pair of neutral O and Na atoms in vacuum, projectile: Na, target: O at rest, energy: lab frame, scattering: classical, potential: repulsive part, state: lowest found / scalar-relativistic r2SCAN (remark: not checked against measurements) / stopping cross section due to elastic nuclear collisions at 244 eV 196 eV Å² / stopping cross section due to elastic nuclear collisions at 731 eV 307 eV Å² / stopping cross section due to elastic nuclear collisions at 2437 eV 447 eV Å² / stopping cross section due to elastic nuclear collisions at 7311 eV 496 eV Å²
pair of neutral N and Ru atoms in vacuum, projectile: Ru, target: N at rest, energy: lab frame, scattering: classical, potential: repulsive part, state: lowest found / scalar-relativistic r2SCAN (remark: not checked against measurements) / stopping cross section due to elastic nuclear collisions at 822 eV 412 eV Å² / stopping cross section due to elastic nuclear collisions at 2465 eV 785 eV Å² / stopping cross section due to elastic nuclear collisions at 8216 eV 1320 eV Å² / stopping cross section due to elastic nuclear collisions at 24647 eV 1770 eV Å²
an isolated pair of neutral Cr and Pt atoms, lowest electronic state found, classical scattering by the repulsive part of the potential, Pt striking Cr at rest, by laboratory energy / scalar-relativistic r2SCAN (remark: not checked against measurements) / stopping cross section due to elastic nuclear collisions at 475 eV 653 eV Å² / stopping cross section due to elastic nuclear collisions at 1426 eV 1280 eV Å² / stopping cross section due to elastic nuclear collisions at 4752 eV 2470 eV Å² / stopping cross section due to elastic nuclear collisions at 14256 eV 4080 eV Å²
an isolated pair of neutral Ne and In atoms, lowest electronic state found, classical scattering by the repulsive part of the potential, In striking Ne at rest, by laboratory energy / scalar-relativistic r2SCAN (remark: not checked against measurements) / stopping cross section due to elastic nuclear collisions at 669 eV 588 eV Å² / stopping cross section due to elastic nuclear collisions at 2007 eV 1040 eV Å² / stopping cross section due to elastic nuclear collisions at 6690 eV 1690 eV Å² / stopping cross section due to elastic nuclear collisions at 20069 eV 2380 eV Å²
pair of neutral Rh and Os atoms in vacuum, projectile: Os, target: Rh at rest, energy: lab frame, scattering: classical, potential: repulsive part, state: lowest found / scalar-relativistic r2SCAN (remark: not checked against measurements) / stopping cross section due to elastic nuclear collisions at 285 eV 625 eV Å² / stopping cross section due to elastic nuclear collisions at 855 eV 1290 eV Å² / stopping cross section due to elastic nuclear collisions at 2849 eV 2580 eV Å² / stopping cross section due to elastic nuclear collisions at 8546 eV 4400 eV Å²
pair of neutral F and Au atoms in vacuum, projectile: Au, target: F at rest, energy: lab frame, scattering: classical, potential: repulsive part, state: lowest found / scalar-relativistic r2SCAN (remark: not checked against measurements) / stopping cross section due to elastic nuclear collisions at 1137 eV 584 eV Å² / stopping cross section due to elastic nuclear collisions at 3410 eV 1080 eV Å² / stopping cross section due to elastic nuclear collisions at 11368 eV 1890 eV Å² / stopping cross section due to elastic nuclear collisions at 34103 eV 2790 eV Å²
pair of neutral Sc and Se atoms in vacuum, projectile: Sc, target: Se at rest, energy: lab frame, scattering: classical, potential: repulsive part, state: lowest found / scalar-relativistic r2SCAN (remark: not checked against measurements) / stopping cross section due to elastic nuclear collisions at 157 eV 287 eV Å² / stopping cross section due to elastic nuclear collisions at 471 eV 516 eV Å² / stopping cross section due to elastic nuclear collisions at 1569 eV 845 eV Å² / stopping cross section due to elastic nuclear collisions at 4708 eV 1260 eV Å²
pair of neutral Ne and Sc atoms in vacuum, projectile: Sc, target: Ne at rest, energy: lab frame, scattering: classical, potential: repulsive part, state: lowest found / scalar-relativistic r2SCAN (remark: not checked against measurements) / stopping cross section due to elastic nuclear collisions at 323 eV 356 eV Å² / stopping cross section due to elastic nuclear collisions at 968 eV 569 eV Å² / stopping cross section due to elastic nuclear collisions at 3228 eV 903 eV Å² / stopping cross section due to elastic nuclear collisions at 9683 eV 1120 eV Å²
pair of neutral Si and V atoms in vacuum, projectile: V, target: Si at rest, energy: lab frame, scattering: classical, potential: repulsive part, state: lowest found / scalar-relativistic r2SCAN (remark: not checked against measurements) / stopping cross section due to elastic nuclear collisions at 281 eV 396 eV Å² / stopping cross section due to elastic nuclear collisions at 844 eV 703 eV Å² / stopping cross section due to elastic nuclear collisions at 2814 eV 1050 eV Å² / stopping cross section due to elastic nuclear collisions at 8441 eV 1410 eV Å²
pair of neutral Be and Na atoms in vacuum, projectile: Be, target: Na at rest, energy: lab frame, scattering: classical, potential: repulsive part, state: lowest found / scalar-relativistic r2SCAN (remark: not checked against measurements) / stopping cross section due to elastic nuclear collisions at 139 eV 75.7 eV Å² / stopping cross section due to elastic nuclear collisions at 418 eV 111 eV Å² / stopping cross section due to elastic nuclear collisions at 1392 eV 125 eV Å² / stopping cross section due to elastic nuclear collisions at 4176 eV 117 eV Å²
pair of neutral Ar and Br atoms in vacuum, projectile: Ar, target: Br at rest, energy: lab frame, scattering: classical, potential: repulsive part, state: lowest found / scalar-relativistic r2SCAN (remark: not checked against measurements) / stopping cross section due to elastic nuclear collisions at 150 eV 273 eV Å² / stopping cross section due to elastic nuclear collisions at 450 eV 478 eV Å² / stopping cross section due to elastic nuclear collisions at 1500 eV 761 eV Å² / stopping cross section due to elastic nuclear collisions at 4500 eV 1100 eV Å²
an isolated pair of neutral Nb and Cs atoms, lowest electronic state found, classical scattering by the repulsive part of the potential, Cs striking Nb at rest, by laboratory energy / scalar-relativistic r2SCAN (remark: not checked against measurements) / stopping cross section due to elastic nuclear collisions at 243 eV 682 eV Å² / stopping cross section due to elastic nuclear collisions at 729 eV 1280 eV Å² / stopping cross section due to elastic nuclear collisions at 2431 eV 2300 eV Å² / stopping cross section due to elastic nuclear collisions at 7292 eV 3700 eV Å²
pair of neutral Be and In atoms in vacuum, projectile: In, target: Be at rest, energy: lab frame, scattering: classical, potential: repulsive part, state: lowest found / scalar-relativistic r2SCAN (remark: not checked against measurements) / stopping cross section due to elastic nuclear collisions at 1374 eV 448 eV Å² / stopping cross section due to elastic nuclear collisions at 4122 eV 740 eV Å² / stopping cross section due to elastic nuclear collisions at 13740 eV 1070 eV Å² / stopping cross section due to elastic nuclear collisions at 41221 eV 1340 eV Å²
pair of neutral Ga and Lu atoms in vacuum, projectile: Lu, target: Ga at rest, energy: lab frame, scattering: classical, potential: repulsive part, state: lowest found / scalar-relativistic r2SCAN (remark: not checked against measurements) / stopping cross section due to elastic nuclear collisions at 351 eV 636 eV Å² / stopping cross section due to elastic nuclear collisions at 1053 eV 1210 eV Å² / stopping cross section due to elastic nuclear collisions at 3509 eV 2300 eV Å² / stopping cross section due to elastic nuclear collisions at 10528 eV 3890 eV Å²
an isolated pair of neutral Rh and Bi atoms, lowest electronic state found, classical scattering by the repulsive part of the potential, Rh striking Bi at rest, by laboratory energy / scalar-relativistic r2SCAN (remark: not checked against measurements) / stopping cross section due to elastic nuclear collisions at 149 eV 380 eV Å² / stopping cross section due to elastic nuclear collisions at 448 eV 751 eV Å² / stopping cross section due to elastic nuclear collisions at 1492 eV 1440 eV Å² / stopping cross section due to elastic nuclear collisions at 4477 eV 2420 eV Å²
pair of neutral Li and Br atoms in vacuum, projectile: Li, target: Br at rest, energy: lab frame, scattering: classical, potential: repulsive part, state: lowest found / scalar-relativistic r2SCAN (remark: not checked against measurements) / stopping cross section due to elastic nuclear collisions at 109 eV 30.0 eV Å² / stopping cross section due to elastic nuclear collisions at 326 eV 45.0 eV Å² / stopping cross section due to elastic nuclear collisions at 1087 eV 60.1 eV Å² / stopping cross section due to elastic nuclear collisions at 3261 eV 66.3 eV Å²
pair of neutral Rb and Xe atoms in vacuum, projectile: Xe, target: Rb at rest, energy: lab frame, scattering: classical, potential: repulsive part, state: lowest found / scalar-relativistic r2SCAN (remark: not checked against measurements) / stopping cross section due to elastic nuclear collisions at 254 eV 751 eV Å² / stopping cross section due to elastic nuclear collisions at 761 eV 1310 eV Å² / stopping cross section due to elastic nuclear collisions at 2536 eV 2290 eV Å² / stopping cross section due to elastic nuclear collisions at 7609 eV 3600 eV Å²
pair of neutral Ne and Zr atoms in vacuum, projectile: Zr, target: Ne at rest, energy: lab frame, scattering: classical, potential: repulsive part, state: lowest found / scalar-relativistic r2SCAN (remark: not checked against measurements) / stopping cross section due to elastic nuclear collisions at 552 eV 506 eV Å² / stopping cross section due to elastic nuclear collisions at 1656 eV 872 eV Å² / stopping cross section due to elastic nuclear collisions at 5521 eV 1470 eV Å² / stopping cross section due to elastic nuclear collisions at 16562 eV 2000 eV Å²
an isolated pair of neutral B and Tl atoms, lowest electronic state found, classical scattering by the repulsive part of the potential, Tl striking B at rest, by laboratory energy / scalar-relativistic r2SCAN (remark: not checked against measurements) / stopping cross section due to elastic nuclear collisions at 1991 eV 534 eV Å² / stopping cross section due to elastic nuclear collisions at 5972 eV 928 eV Å² / stopping cross section due to elastic nuclear collisions at 19907 eV 1500 eV Å² / stopping cross section due to elastic nuclear collisions at 59720 eV 2020 eV Å²
pair of neutral Ar and Hg atoms in vacuum, projectile: Ar, target: Hg at rest, energy: lab frame, scattering: classical, potential: repulsive part, state: lowest found / scalar-relativistic r2SCAN (remark: not checked against measurements) / stopping cross section due to elastic nuclear collisions at 120 eV 152 eV Å² / stopping cross section due to elastic nuclear collisions at 360 eV 278 eV Å² / stopping cross section due to elastic nuclear collisions at 1199 eV 505 eV Å² / stopping cross section due to elastic nuclear collisions at 3597 eV 780 eV Å²
pair of neutral Cl and Br atoms in vacuum, projectile: Cl, target: Br at rest, energy: lab frame, scattering: classical, potential: repulsive part, state: lowest found / scalar-relativistic r2SCAN (remark: not checked against measurements) / stopping cross section due to elastic nuclear collisions at 144 eV 239 eV Å² / stopping cross section due to elastic nuclear collisions at 433 eV 425 eV Å² / stopping cross section due to elastic nuclear collisions at 1444 eV 683 eV Å² / stopping cross section due to elastic nuclear collisions at 4331 eV 981 eV Å²
pair of neutral Mg and Ir atoms in vacuum, projectile: Ir, target: Mg at rest, energy: lab frame, scattering: classical, potential: repulsive part, state: lowest found / scalar-relativistic r2SCAN (remark: not checked against measurements) / stopping cross section due to elastic nuclear collisions at 891 eV 665 eV Å² / stopping cross section due to elastic nuclear collisions at 2673 eV 1230 eV Å² / stopping cross section due to elastic nuclear collisions at 8909 eV 2120 eV Å² / stopping cross section due to elastic nuclear collisions at 26726 eV 3200 eV Å²
pair of neutral Co and Tl atoms in vacuum, projectile: Co, target: Tl at rest, energy: lab frame, scattering: classical, potential: repulsive part, state: lowest found / scalar-relativistic r2SCAN (remark: not checked against measurements) / stopping cross section due to elastic nuclear collisions at 129 eV 210 eV Å² / stopping cross section due to elastic nuclear collisions at 387 eV 399 eV Å² / stopping cross section due to elastic nuclear collisions at 1288 eV 741 eV Å² / stopping cross section due to elastic nuclear collisions at 3865 eV 1240 eV Å²
an isolated pair of neutral O and Au atoms, lowest electronic state found, classical scattering by the repulsive part of the potential, Au striking O at rest, by laboratory energy / scalar-relativistic r2SCAN (remark: not checked against measurements) / stopping cross section due to elastic nuclear collisions at 1331 eV 554 eV Å² / stopping cross section due to elastic nuclear collisions at 3993 eV 1020 eV Å² / stopping cross section due to elastic nuclear collisions at 13311 eV 1800 eV Å² / stopping cross section due to elastic nuclear collisions at 39934 eV 2620 eV Å²